Computed values

[r²SCAN] cadmium selenide in No. 216, under uniaxial tension along [111], all other stress components relaxed: bond distance r_Cd–Se (bond with the largest elongation, ε_tensile = 20%) = 3.219 Å